Computed values

[PBEsol] ScTaGaAl in Pmm2: E_form = -0.34 eV/atom